{"compound": "Ag2Zn3Al3", "space_group": "C2/m, #12", "method": "r²SCAN", "electrons per atom (filled shells, Ag 4d)": 9.8, "band centre from the Fermi level (filled shells, Ag 4d) [eV]": -6.05, "electrons per atom (filled shells, Zn 3d)": 10, "band centre from the Fermi level (filled shells, Zn 3d) [eV]": -8.11, "electrons per atom (filled shells, Al 3p)": 2.8, "band centre from the Fermi level (filled shells, Al 3p) [eV]": -4.24}
{"compound": "Li2PuSn3Se6", "space_group": "C2/m, #12", "method": "r2SCAN+rVV10", "distance to the next valence band of its spin [eV]": 0.12}
{"compound": "CaTi2N3", "space_group": "Immm, #71", "method": "r²SCAN", "volume [Å³/atom]": 11.8}
{"compound": "Ga3Bi", "space_group": "P4mm, #99", "method": "r²SCAN", "colour CIELAB (L*)": 91, "colour CIELAB (a*)": -3, "colour CIELAB (b*)": 0.00, "colour CIELAB (C*)": 3}
{"compound": "Pd8AuSn6", "space_group": "R-3", "method": "r²SCAN", "field gradient Vzz (Sn) [×10²¹ V/m²]": -4.53, "field gradient's asymmetry (Sn)": 0.32}
{"compound": "KLiCoO3", "space_group": "Cmcm", "method": "r2SCAN+U", "nearest neighbours (Co–O) [Å]": 1.76, "nearest neighbours (Li–O) [Å]": 1.95, "nearest neighbours (K–O) [Å]": 2.67}
{"compound": "BaIn2Sn3", "space_group": "P6/mmm, #191", "method": "r²SCAN", "unscreened plasma energy of free electrons [eV]": 6.92, "least unscreened plasma energy over polarisations [eV]": 5.71, "lowest plasmon [eV]": 10.94, "plasmonic quality −ε1/ε2 at 633 nm": 1.1, "sunlight absorbed by an opaque piece [%]": 21, "daylight through a 10 nm film [%]": 22}
{"compound": "Ac2MgGa7", "space_group": "P-4m2, #115", "method": "r²SCAN", "mean Bader charge (Ac) [e]": 1.60, "mean Bader charge (Mg) [e]": 1.45, "mean Bader charge (Ga) [e]": -0.66}